Simulation summary

amorphous InGaZnO4 generated with a cooling rate of 270 K/ps, O atom (bonded to 3 In and 1 Zn; 2.36 Å from the defect) at interstitial H (charge -1; as a hydroxyl; nearest metals Ga at 2.4 Å, In at 2.5 Å, Zn at 2.6 Å, In at 2.7 Å and Zn at 2.7 Å)
functional: DFT (r2SCAN)
remark: such values missed their lab check; a learned potential made the glass; it may ionize in a larger cell; metals trap two of the electrons, and in HSE06 such forms are almost never as stable as charge +1; includes a lasting rearrangement of the glass
NQCC C_Q for ¹⁷O: 1.53 MHz
quadrupole asymmetry parameter η: 0.62